Computed values

DFT-PBEsol run on AlAs, point defect In_Al, neutral charge state finished: radial distance R of the 4 nearest As atoms from In = 2.60 angstrom, In–As stretching force constant for the 4 nearest As neighbors = 6.0 eV/Å²